Computed values

r²SCAN gives C on O's site next to interstitial H in α-Al2O3 (R-3c) (charge -1, C1 symmetry) a C-H bond distance at the defect site of 1.080 Å and a total spin moment m_spin of 0 Bohr magnetons.
r2SCAN+rVV10 gives an α-In2Se3-type monolayer of In2Se3 in its polar form (the polar form is taken with its fourfold metal below and sixfold above, in an applied vertical field D/ε0, positive upward, atoms held fixed, steps are vacuum above minus below, without the applied field's own drop) (remark: not checked against measurements) an electrostatic potential difference at 2 V/nm (above minus below, excluding the applied field's own drop) of 315.1 mV.